## strontium calcium cadmium oxide SrCa3Cd2O6 in C2, #5
PBEsol results
εs: 18.9

## cesium tetrafluoroaluminate in P4/mmm, #123
r²SCAN+D4 results
εs: 6.3